Computed values

## AlFe2O6V [R3]
r2SCAN+U results
volume: 9.8 Å³ per atom

## HfVPd6 [Fm-3m], (110) surface
DFT (r2SCAN) results
surface energy: 1.97 J/m²

## Mn2OTi4 [Fd-3m], without spin polarization
DFT (r2SCAN) results
formation energy: -0.86 eV per atom

## AlC4V4 [I4/m]
DFT (PBEsol) results
net magnetic moment: 0.00 μB per atom

## CdZnO2 [P-4m2]
DFT (r2SCAN) results
shear modulus: 25 GPa
Young's modulus: 71 GPa

## CdCr2Te2 [P-4m2]
DFT (r2SCAN) results
formation energy: -0.11 eV per atom

## ordered GeSe0.8S0.2 [Cm]
r2SCAN+rVV10 results
formation energy: -0.19 eV per atom

## Sn2O [P21/c]
r2SCAN+rVV10 results
density: 6.64 g/cm³
energy above competing phases: 76 meV/atom
cohesive energy: 4.16 eV/atom
states at Fermi level: 0.23 per eV per atom

## B6N14Nb33 [P321], (0001)-oriented surface
DFT (r2SCAN) results
surface energy: 2.71 J/m²

## Ba3CS [P-1]
DFT (r2SCAN) results
volume: 40.3 Å³ per atom

## Sn2Ge2Sb5 [P-3m1]
r2SCAN+rVV10 results
formation energy: 0.02 eV per atom

## AgPtAuO2 [P2/m]
DFT (r2SCAN) results
remark: the magnetic order is undecided
lead of parallel spins over the best other order: 1 meV per magnetic atom